With r2SCAN, we obtain for Cr2GaC (chromium gallium carbide) [#160] a C11 of 286 GPa, a C12 of 59.8 GPa, a C13 of 80.1 GPa, a C33 of 281 GPa, a C44 of 109 GPa and a C14 of -10.2 GPa.

Calculations on NaWO2(PO4) [#14] with r2SCAN yield a calculated bandgap of 3.91 eV.

With r2SCAN+rVV10, we obtain for KLaS2 (potassium lanthanum sulfide) [#194] an energy above the convex hull of 10 meV/atom, a cohesion energy of 5.02 eV atom⁻¹ and a mass per unit volume of 3.49 g/cm³.

Calculations on CrNiRuGa [#216] with r2SCAN yield a DOS at the Fermi level of 0.46 per eV per atom.